compound & case & method & remark & trap level Et(-1/-2) above EV of monoclinic HfO2 [eV] \\
\hline
interstitial-type O defect near the interface of a monoclinic HfO2(001) layer on non-crystalline SiO2 & 5.4 Å into the amorphous SiO2 from interface 2, bonded to 2 Si at charge 0, bonded to 2 Si at charge -2 & TASK & one site in one model; a metastable level in HSE06; the defect moves or rebonds away from this site; not converged with the cell's size; the same calculation in HSE06 missed its lab check & 1.12 \\